Calculated properties

Ca4ZnSe5 [R-3m] by PET-MAD-S 1.6 (machine-learned potential) -> enthalpy of formation -1.9 eV/atom
ordered CaAl1.5Ga2.5 [Amm2], +3% biaxial strain in the (010) plane, other dimensions held by optPBE-vdW -> electronic DOS in a window of about ±0.2 eV centered on the Fermi energy 0.253 states/eV per atom, strain energy 13.23 meV per atom, mean biaxial stress (tension positive) 3.258 GPa
Ti3B2O [Immm] by DFT (PBEsol) -> electronic DOS in a window of about ±0.4 eV centered on the Fermi energy 0.256 states/eV per atom, energy relative to the ordered C2/m structure -21.83 meV per atom
ScPdNS [P4/mmm] by PBEsol+DMFT -> calculated band gap Eg 0.0 eV
NaAlCr2O8 [C2/m] by r2SCAN meta-GGA -> CBM effective mass 2.60 m_e
CdHgZn2Se4 [Pm] by CAM-B3LYP -> calculated lowest direct band-gap energy E_dir 3.796 eV
Hf2TeSe [P-6m2] by SevenNet-l3i5 (machine-learned potential) -> softest optical mode frequency at q = 0 (negative if unstable) 87.70 cm-1
MgLi2SiS2Se2 [C2] by MS0 -> volume per atom 21 Å³ per atom
TiV2AlC2 [P63/mmc] by HSE06 hybrid DFT -> volume per atom 11 Å³ per atom
PtPd5 [P-62m] by r2SCAN meta-GGA -> electronic DOS in a window of about ±0.2 eV centered on the Fermi energy 2.134 states/eV per atom
CuAl2-type Mo2B, +1% biaxial strain in the (001) plane by DFT (PBEsol) -> electronic DOS in a window of about ±0.2 eV centered on the Fermi energy 0.726 states/eV per atom, strain energy 3.832 meV per atom, mean biaxial stress (tension positive) 4.996 GPa
Rh2MnIn [P4/mmm], spins up-up-down by HSE06 hybrid DFT -> calculated band gap Eg 0.0 eV